Computed values

r2SCAN+rVV10 gives Ag2RhSiSe5 [P-1] (remark: the magnetic order is undecided) a net magnetization of 0.01 μ_B/atom.

r2SCAN+DMFT at 600 K with a fixed double counting, paramagnetic gives Li2CoPt6Ga3 [I4/mmm] (double counting: fixed, bands: r2scan, kelvin: 600) an energy gap from paramagnetic DMFT of 0.0 eV, a largest persistent on-site moment along one axis in the paramagnetic DMFT solution of 1.39 μB and a largest DMFT instantaneous on-site magnetic moment (z component) of 1.76 μB.

r²SCAN gives Co2NbSi [I4/mmm] a formation energy of -0.32 eV per atom.

r2SCAN+rVV10 gives LaMg2AsS5 [P-1] an atomic volume of 20.7 A^3/atom.

r2SCAN+rVV10 gives Sb2SiTe5 [I4/mmm] a mass per unit volume of 6.42 g/cm^3, a decomposition energy (negative if stable) of 271 meV/atom, an atomization energy per atom of 2.72 eV per atom and a DOS at EF of 0.70 per eV per atom.

r²SCAN predicts that LaGa3O6 [Pbca] has a mass per unit volume of 6.03 g/cm^3, a decomposition energy (negative if stable) of 32 meV/atom and an atomization energy per atom of 5.44 eV per atom.

r²SCAN gives the C40 NbGe2(22-43) surface a γ_surf of 1.59 J m-2.

r2SCAN+rVV10 predicts that Cu3AlP2 [Pna21] has a net magnetization of 0.00 μ_B/atom.

r2SCAN+rVV10 predicts that Ru2AgP3 [Pm] has a formation energy of -0.49 eV per atom.

r²SCAN gives BaSr3Pt5 [Pmc21] a formation energy of -0.82 eV per atom.

r²SCAN gives RhNb3O10 [Pm] an atomic volume of 12.0 A^3/atom.

r²SCAN predicts that Sr2GaSnN3 [P21/c] has an atomic volume of 16.4 A^3/atom.

r²SCAN predicts that Fe2B3 [P21/m] has a formation energy of -0.15 eV per atom.

r2SCAN+rVV10 gives YBi2SbTe6 [C2/m] a mass per unit volume of 6.67 g/cm^3, a decomposition energy (negative if stable) of 17 meV/atom and an atomization energy per atom of 3.30 eV per atom.

vdW-DF3-opt2 gives Bi2Ge2Te2Se3 [P-3m1] an atomic volume of 28.0 A^3/atom.

r2SCAN+U+rVV10 gives the (01-12) surface of K4MnCl6 [R-3c] a γ_surf of 0.36 J m-2.